Computed values

DFT (LDA) gives arsenopyrite FeAsS (-4.5% biaxial strain in the (100) plane) (remark: doubtful) a calculated lowest direct bandgap of 0.958 eV. Measurements on unstrained FeAsS (P21/c) find a band gap of 0.78 eV.